Calculated properties

Crystal, Case, Functional, Shortest adsorbate–surface Cl–Hf distance [Å], Shortest adsorbate–surface Mo–O distance [Å], Largest-magnitude change in Mo-Cl bond length on adsorption (signed) [Å], Largest-magnitude change in Mo-O bond length on adsorption (signed) [Å]
clean monoclinic HfO2(-111) substrate after MoOCl4 adsorption, "coverage 0.76 per nm², intact", r2SCAN+rVV10, 2.54, 1.84, 0.402, 0.012